Computed values

Compound  Space group  Case  Functional  Remark  Vacuum work function [eV]  experiment
Ba2Au6AgZn  C2/m  (010) surface, 13.8 Å film  LDA  -  4.19  -
SrFe2P2  I4/mmm  (101) surface, 3.6 Å film  PBEsol+SOC  -  4.47  -
ScGe  Pnma  (001) surface, 10.8 Å film  r2SCAN+SOC  -  3.77  -
Ti4MnRh3(110) surface  No. 123  10.5 Å thin film  HSE06  -  4.47  -
SrIrCoB2  I-4m2  (100) surface, 3.7 Å film  HSE06  doubtful  4.57  -
Ru2AlP(100) surface  No. 63  4.6 Å thin film  r2SCAN+rVV10  -  4.40  -
CoSn4(100) surface  No. 125  9.3 Å thin film  r2SCAN+rVV10  -  4.35  -
Au(0001) surface  No. 166  21.4 Å thin film  rev-vdW-DF2  -  5.56  Au (Fm-3m): work function = 5.1 eV (approximate)
SnTe3(110) surface  No. 123  12.6 Å thin film  HSE06  doubtful  4.56  -
VMo4GeSi2(101) surface  No. 140  4.3 Å thin film  HSE06  -  4.44  -
CrPtNi3  C2/m  (010) surface, 7.2 Å film  HSE06  -  4.83  -
TiNi2Al5(100) surface  No. 139  7.8 Å thin film  HSE12s  -  4.51  -
Ba8Pt3Pd2(110) surface  No. 12  7.6 Å thin film  PBEsol  doubtful: the differences between the cells may be largely numerical noise or rounding  2.29  -
K2VBr6(111) surface  No. 225  17.6 Å thin film  BEEF-vdW  -  5.85  -
VPd6Cu5(010) surface  No. 65  5.8 Å thin film  r2SCAN  -  4.64  -
HfZr2Ga2  P4/mbm  (100) surface, 3.6 Å film  r2SCAN+SOC  -  3.80  -
NbRuAu(100) surface  No. 63  9.2 Å thin film  PBEsol  -  4.25  -
TiAuAl(110) surface  No. 107  10.4 Å thin film  MGGAC  -  4.40  -
Sn2Te2Se  No. 166  nanosheet, 1-layer  HSE06  -  4.87  -
Nb4AlC2P  P-6m2  (11-20) surface, 4.8 Å film  PBEsol  -  3.92  -
Ti4C2PSe(11-20) surface  No. 187  4.8 Å thin film  r2SCAN  -  4.23  -
TiWCu  -  (100) film, about 8 Å thick (on the ordered crystal's own axes), with Ag for the outermost Cu  r2SCAN  doubtful: the cells may be in different spin or electronic states, so their differences needn't come from the stated change  3.93  -
Pt3Pd2Zn4(0001) surface  No. 164  8.0 Å thin film  HISS  doubtful  4.96  -
MgIn2P2(10-10) surface  No. 194  13.6 Å thin film  MS0  -  5.01  -